1. hexagonal GaO₃Y (P6₃cm), temperature: 300: r²SCAN κ_L along the highest-κ direction at 300 K (r2SCAN, BTE) 14.47 W/(m K), mean κ_lat at 300 K with no phonon–isotope scattering (r2SCAN phonon BTE) 11.22 W/(m K), 4ph scattering rate Γ_4ph normalised by the total rate for heat-carrying modes at 300 K (BTE with r2SCAN force constants) 4.8 %, phonon mean free path at 50% cumulative lattice thermal conductivity at 300 K (BTE, r2SCAN) 97.3 nm, r2SCAN phonon thermal conductivity in the a direction at 300 K from Boltzmann transport theory 9.43 W/(m K), lattice contribution to the thermal conductivity along b at 300 K (Boltzmann transport, r2SCAN meta-GGA) 9.43 W/(m K)
2. MgGeTeO6 (P42nm), temperature: 300, grain: 20: r²SCAN κ_L along the highest-κ direction at 300 K (r2SCAN, BTE) 26.16 W/(m K), mean κ_lat at 300 K with no phonon–isotope scattering (r2SCAN phonon BTE) 24.34 W/(m K), 4ph scattering rate Γ_4ph normalised by the total rate for heat-carrying modes at 300 K (BTE with r2SCAN force constants) 2.4 %, phonon mean free path at 50% cumulative lattice thermal conductivity at 300 K (BTE, r2SCAN) 92.5 nm, r2SCAN phonon thermal conductivity in the a direction at 300 K from Boltzmann transport theory 22.21 W/(m K), lattice contribution to the thermal conductivity along b at 300 K (Boltzmann transport, r2SCAN meta-GGA) 22.21 W/(m K)